First-principles data

Compound; Symmetry; Functional; Result
Ba2PtGa; P21/m, monoclinic; r2SCAN; "elastic constant C44 0.7 GPa; elastic constant C55 11.8 GPa; elastic constant C66 5.8 GPa; elastic constant C15 2.8 GPa; elastic constant C25 -2.3 GPa; elastic constant C35 -1.3 GPa"
ordered VW1.5Mo0.5; C2/m, monoclinic; r2SCAN; "elastic constant C11 456 GPa; elastic constant C12 171 GPa; elastic constant C13 182 GPa; elastic constant C22 463 GPa; elastic constant C23 172 GPa; elastic constant C33 452 GPa"
Sr2NiAs2; C2/m, monoclinic; r2SCAN; "elastic constant C11 102 GPa; elastic constant C12 27.0 GPa; elastic constant C13 38.9 GPa; elastic constant C22 122 GPa; elastic constant C23 30.6 GPa; elastic constant C33 95.1 GPa"
Cs2CaMgAs2; P-4m2, tetragonal; r2SCAN+rVV10; "elastic constant C11 52.2 GPa; elastic constant C12 14.0 GPa; elastic constant C13 15.5 GPa; elastic constant C33 36.5 GPa; elastic constant C44 10.1 GPa; elastic constant C66 27.6 GPa"
perovskite SrHfS3; Pnma; r2SCAN; "elastic constant C44 36.7 GPa; elastic constant C55 30.5 GPa; elastic constant C66 51.0 GPa"
BaSrCdSb2; Cmc21, orthorhombic; r2SCAN+rVV10; "elastic constant C44 15.4 GPa; elastic constant C55 26.4 GPa; elastic constant C66 35.2 GPa"
Ba2Zn4AlGe3; P-4m2, tetragonal; r2SCAN; "elastic constant C11 99.8 GPa; elastic constant C12 37.5 GPa; elastic constant C13 41.5 GPa; elastic constant C33 96.8 GPa; elastic constant C44 36.7 GPa; elastic constant C66 42.6 GPa"
C9H10Cl2CuN2; P-1, triclinic; r2SCAN+rVV10; "elastic constant C11 24.0 GPa; elastic constant C12 8.1 GPa; elastic constant C13 9.7 GPa; elastic constant C22 19.9 GPa; elastic constant C23 6.5 GPa; elastic constant C33 27.4 GPa"
UOs3B2; P6/mmm, hexagonal; r2SCAN; "elastic constant C11 523 GPa; elastic constant C12 200 GPa; elastic constant C13 170 GPa; elastic constant C33 519 GPa; elastic constant C44 165 GPa"
Dy8Rh5C12; C2/m, monoclinic; r2SCAN; elastic constant C46 8.9 GPa
RbLu(SO4)2; P2/c, monoclinic; r2SCAN; elastic constant C46 -0.5 GPa
SrCu2O4; I41/a; r2SCAN; elastic constant C16 20.5 GPa